Computed values

Ti2ZnAl3 (space group P63/mmc); HSE; elastic constant C33: 255.3 GPa; elastic constant C44: 85.21 GPa; Poisson's ratio (Hill average): 0.189; longitudinal speed of sound in a polycrystal: 7.539 km/s; transverse speed of sound in a polycrystal: 4.669 km/s; elastic Debye temperature: 614.8 K
Y2RuNi3 (space group R-3m); PET-OMat-S (machine-learned potential); lowest optical phonon at the zone centre (negative if imaginary): 104.1 cm⁻¹